Simulation summary

DFT (r2SCAN) run on amorphous phase of In-Ga-Zn-O with 2:1:1 cation stoichiometry, In atom (bonded to 5 O; 3.50 Å from the defect) at an O vacancy holding one H (charge +1; as H on metal; the missing O was bonded to 2 In and 2 Zn; nearest metals Zn at 2.0 Å, In at 2.2 Å, In at 2.2 Å, Zn at 2.5 Å and Zn at 3.5 Å) (remark: such values missed their lab check, which had only other elements; a learned potential made the glass) finished: ¹¹⁵In quadrupolar coupling constant C_Q = -157 MHz, quadrupolar asymmetry parameter ηQ = 0.80
LAK on r2SCAN geometries run on amorphous In2O3 (a-In2O3), In atom (bonded to 6 O at 2.10 to 2.52 Å), undefected host, quenched structure no. 1 (remark: such values missed their lab check, which had only other elements; a learned potential made the glass) finished: ¹¹⁵In quadrupolar coupling constant C_Q = 269 MHz
LAK on r2SCAN geometries run on amorphous InGaZnO4 cooled from the melt at 3 K/ps, In atom (bonded to 5 O; 3.41 Å from the defect) at an O vacancy (charge +2; the missing O was bonded to 1 In and 2 Ga; nearest metals Ga at 2.4 Å, Zn at 2.7 Å, Ga at 2.7 Å, In at 2.8 Å and Zn at 2.8 Å) (remark: such values missed their lab check, which had only other elements; a learned potential made the glass) finished: ¹¹⁵In quadrupolar coupling constant C_Q = 107 MHz
HSE06 on r2SCAN geometries run on amorphous ternary oxide containing indium and zinc in a mole ratio of 1 to 3, In atom (bonded to 6 O at 2.14 to 2.31 Å), undefected host, quenched structure no. 4 (remark: such values missed their lab check, which had only other elements; a learned potential made the glass) finished: ¹¹⁵In quadrupolar coupling constant C_Q = -154 MHz
LAK on r2SCAN geometries run on amorphous In-Ga-Zn oxide (In:Ga:Zn = 4:1:1), In atom (bonded to 5 O; 3.87 Å from the defect) at an O vacancy (charge 0; the missing O was bonded to 3 In and 1 Zn; nearest metals In at 1.9 Å, In at 2.0 Å, In at 2.4 Å, Zn at 2.7 Å and Ga at 3.6 Å) (remark: such values missed their lab check, which had only other elements; a learned potential made the glass; it may ionize in a larger cell) finished: ¹¹⁵In quadrupolar coupling constant C_Q = -127 MHz
DFT (r2SCAN) run on amorphous In-Ga-Zn oxide (In:Ga:Zn = 3:1:1), In atom (bonded to 6 O at 2.10 to 2.36 Å), defect-free, quenched sample 4 (remark: such values missed their lab check, which had only other elements; a learned potential made the glass) finished: ¹¹⁵In quadrupolar coupling constant C_Q = -203 MHz, quadrupolar asymmetry parameter ηQ = 0.71
DFT (r2SCAN) run on amorphous In-Ga oxide (In:Ga = 3:1), In atom (bonded to 6 O; 3.72 Å from the defect) at interstitial H (charge -1; as H on metal; nearest metals Ga at 1.5 Å, Ga at 3.0 Å, In at 3.0 Å, Ga at 3.1 Å and Ga at 3.2 Å) (remark: such values missed their lab check, which had only other elements; a learned potential made the glass; usually not the lowest form at this charge) finished: ¹¹⁵In quadrupolar coupling constant C_Q = -311 MHz, quadrupolar asymmetry parameter ηQ = 0.10
LAK on r2SCAN geometries run on amorphous phase of In-Ga-Zn-O with 1:1:2 cation stoichiometry, In atom (with a share of the trapped electrons; neighbours O at 2.10, 2.15 and 2.23 Å; nearest metal Zn at 2.78 Å; 1.76 Å from the defect) at an O vacancy (charge 0; the missing O was bonded to 1 In and 2 Zn; nearest metals In at 1.8 Å, Zn at 1.8 Å, Zn at 2.2 Å, Zn at 2.8 Å and In at 3.4 Å) (remark: such values missed their lab check, which had only other elements; a learned potential made the glass) finished: ¹¹⁵In quadrupolar coupling constant C_Q = 284 MHz, quadrupolar asymmetry parameter ηQ = 0.86
DFT (r2SCAN) run on amorphous phase of In-Ga-Zn-O with 5:1:3 cation stoichiometry, In atom (bonded to 5 O at 2.08 to 2.24 Å), undefected host, quenched structure no. 3 (remark: such values missed their lab check, which had only other elements; a learned potential made the glass) finished: ¹¹⁵In quadrupolar coupling constant C_Q = -198 MHz, quadrupolar asymmetry parameter ηQ = 0.42
DFT (r2SCAN) run on amorphous ternary oxide containing indium and zinc in a mole ratio of 1 to 1, In atom (bonded to 5 O; 3.26 Å from the defect) at interstitial H (charge -1; as a hydroxyl; nearest metals Zn at 2.5 Å, In at 2.6 Å, In at 2.7 Å, Zn at 2.8 Å and In at 2.8 Å) (remark: such values missed their lab check, which had only other elements; a learned potential made the glass; it may ionize in a larger cell; metals trap two of the electrons, and in HSE06 such forms are almost never as stable as charge +1; includes a lasting rearrangement of the glass) finished: ¹¹⁵In quadrupolar coupling constant C_Q = 178 MHz, quadrupolar asymmetry parameter ηQ = 0.62
DFT (r2SCAN) run on amorphous phase of In-Ga-Zn-O with 10:1:1 cation stoichiometry, In atom (bonded to 6 O; 3.65 Å from the defect) at an O vacancy holding one H (charge +1; as H on metal; the missing O was bonded to 4 In; nearest metals In at 2.0 Å, In at 2.3 Å, In at 2.6 Å, In at 2.7 Å and Ga at 3.4 Å) (remark: such values missed their lab check, which had only other elements; a learned potential made the glass; the sign means little, as η is near 1) finished: ¹¹⁵In quadrupolar coupling constant C_Q = -252 MHz, quadrupolar asymmetry parameter ηQ = 0.99
HSE06 on r2SCAN geometries run on amorphous phase of In-Ga-Zn-O with 3:1:2 cation stoichiometry, In atom (bonded to 6 O; 3.73 Å from the defect) at interstitial H (charge -1; as H on metal; nearest metals Zn at 1.6 Å, Zn at 1.7 Å, Ga at 3.1 Å, In at 3.3 Å and In at 3.3 Å) (remark: such values missed their lab check, which had only other elements; a learned potential made the glass; usually not the lowest form at this charge; the sign means little, as η is near 1) finished: ¹¹⁵In quadrupolar coupling constant C_Q = -161 MHz
HSE06 on r2SCAN geometries run on amorphous phase of In-Ga-Zn-O with 4:2:3 cation stoichiometry, In atom (neighbours O at 2.06, 2.12, 2.14, 2.14 and 2.17 Å; nearest metal Ga at 2.87 Å; 2.61 Å from the defect) at interstitial H (charge +1; as a hydroxyl; nearest metals Zn at 2.5 Å, In at 2.6 Å, In at 2.9 Å, In at 3.1 Å and Ga at 3.2 Å) (remark: such values missed their lab check, which had only other elements; a learned potential made the glass) finished: ¹¹⁵In quadrupolar coupling constant C_Q = 290 MHz, quadrupolar asymmetry parameter ηQ = 0.54
r2SCAN with semicore states run on amorphous phase of In-Ga-Zn-O with 2:1:2 cation stoichiometry, In atom (bonded to 5 O at 2.07 to 2.23 Å), undefected host, quenched structure no. 2 (remark: such values missed their lab check, which had only other elements; a learned potential made the glass) finished: ¹¹⁵In quadrupolar coupling constant C_Q = 297 MHz
HSE06 on r2SCAN geometries run on amorphous ternary oxide containing indium and gallium in a mole ratio of 1 to 1, In atom (bonded to 6 O; 3.98 Å from the defect) at an O vacancy holding one H (charge -1; as H on metal; the missing O was bonded to 4 In; nearest metals In at 2.1 Å, In at 2.3 Å, In at 2.3 Å, In at 2.6 Å and Ga at 3.1 Å) (remark: such values missed their lab check, which had only other elements; a learned potential made the glass; it may ionize in a larger cell; metals trap two of the electrons, and in HSE06 such forms are almost never as stable as charge +1; the sign means little, as η is near 1) finished: ¹¹⁵In quadrupolar coupling constant C_Q = -101 MHz
LAK on r2SCAN geometries run on amorphous phase of In-Ga-Zn-O with 2:2:1 cation stoichiometry, In atom (bonded to 5 O at 2.02 to 2.27 Å) (the lower in coupling of 2 such), undefected host, quenched structure no. 4 (remark: such values missed their lab check, which had only other elements; a learned potential made the glass) finished: ¹¹⁵In quadrupolar coupling constant C_Q = 151 MHz